First-principles data

Within r2SCAN, tetragonal TaSiAs in P4/nmm, #129 is found to have a mean specific surface energy of the Wulff polyhedron of 1.44 J/m^2, a percentage area of the main crystallographic form in the equilibrium habit of 38 %, an equilibrium crystal shape (ECS) flatness of 1.77, an equilibrium crystal shape (ECS) elongation of 1, a sphericity (Wulff construction) of 0.88 and an energy of formation of a 5 nm nanocrystal of -0.349 eV atom⁻¹.